Simulation summary

| formula | system | functional | remark | O 1s XPS binding energy shift vs. the mean over O atoms in the defect-free film [eV] |
|---|---|---|---|---|
| non-crystalline InGaZnO4 formed by cooling at 270 kelvin per picosecond | O atom (neighbours Zn at 1.97 Å (which has 4 O), Zn at 1.97 Å (4 O), Zn at 2.05 Å (4 O), In at 2.20 Å (6 O)), pristine structure from quench run 4 | LAK ΔSCF on r2SCAN geometries | not checked against measurements; a learned potential made the glass | -0.13 |